Calculated properties

Calculations on LiLuSe2 [R-3m, rhombohedral] with PET-MAD-S 1.6 (machine-learned potential) yield a bulk modulus of 45 GPa.
With GGA-PBEsol, we obtain for CdHg6SeTeS5 [Cm, monoclinic] a bulk modulus of 55 GPa.
Calculations on Zr3Sb4 [I4/mmm, tetragonal] with PET-MAD-S 1.6 (machine-learned potential) yield a bulk modulus of 66 GPa.
With GGA-PBEsol, we obtain for Tl2ZnSnSe4 [I-42m, tetragonal] a bulk modulus of 31 GPa.